Calculations on CuIn₂ in Pnma (no spin) with r²SCAN yield a volume of 20.1 Å³ per atom.
With r²SCAN, we obtain for the (112̄0) TiMnCo₄Ge₂ surface in R3̄m a work function of 4.46 eV.
With r2SCAN+rVV10, we obtain for MgSb₂SiTe₆ in P3 a formation energy of -0.27 eV per atom.
With r2SCAN+rVV10, we obtain for Ti₂Ni₄P₃ in Pnma a volume of 11.9 Å³ per atom.
With r²SCAN, we obtain for KTi(CN₂)₂ in P3̄m1 a calculated least direct gap of 0.93 eV.
With r²SCAN, we obtain for NiBTe₃ in P1̄ a density of 6.30 g/cm³, an energy above competing phases of 53 meV/atom, a cohesive energy of 3.61 eV/atom and a states at Fermi level of 0.34 per eV per atom.
Calculations on Au2AgGa in I-4 with r²SCAN yield a volume of 17.6 Å³ per atom.
Calculations on SrMg₄O₅ in Pmmn with r²SCAN yield a density of 3.66 g/cm³, an energy above competing phases of 69 meV/atom and a cohesive energy of 5.19 eV/atom.
Calculations on BaTe in Cmcm with r2SCAN+rVV10 yield a magnetic moment of 0.00 μB per atom.
Calculations on CuBS₂ in P4̄2m with r²SCAN yield a magnetic moment of 0.00 μB per atom.
With r²SCAN, we obtain for Ba₃Ni₃As₄ in C2/m a formation energy of -0.89 eV per atom.
With r2SCAN+U, we obtain for Ga3VO6 in Cm a formation energy of -2.26 eV per atom.
With r²SCAN, we obtain for CuGaO in C2/m a density of 7.19 g/cm³, an energy above competing phases of 78 meV/atom, a cohesive energy of 4.32 eV/atom and a states at Fermi level of 0.13 per eV per atom.
Calculations on Pr₄Mn₈GeSi₃C₄ in Pm with PBEsol yield a volume of 14.1 Å³ per atom.
With r²SCAN, we obtain for BaMnTaN₃ in P2₁/c a largest atomic moment of 3.66 μB, a magnetisation of 0.00 T and a lead of parallel spins over the best other order of -126 meV per magnetic atom.
With r2SCAN+U, we obtain for GeV₂O₄ in Fd3̄m a shear modulus of 84 GPa and a Young's modulus of 219 GPa.
With r²SCAN, we obtain for NiPtAl in Pnma a volume of 13.1 Å³ per atom.
With PBEsol, we obtain for Nb₃V₂N₆ in P6₃/mcm a bulk modulus of 275 GPa.
Calculations on cubic antiperovskite Sr₃BiN with HSE06 with spin-orbit coupling yield an excess of the least direct gap over the band gap by HSE06 with spin-orbit coupling of 0.00 eV and a narrowing of HSE06's band gap by spin-orbit coupling of 0.34 eV.
Calculations on BaMn₃S₄ in Pa3̄ with r²SCAN yield a volume of 24.7 Å³ per atom.
With r²SCAN, we obtain for Cu₃GaO₃ in R3̄m a volume of 11.5 Å³ per atom.
With r2SCAN+rVV10, we obtain for IrWO₅ in Pnna a volume of 11.1 Å³ per atom.
With r²SCAN, we obtain for Ba₃ScInN₄ in P1̄ a density of 4.95 g/cm³, an energy above competing phases of 117 meV/atom, a cohesive energy of 4.40 eV/atom and a states at Fermi level of 0.16 per eV per atom.
With r²SCAN, we obtain for BaIrTe₃ in P2₁/c a volume of 34.0 Å³ per atom.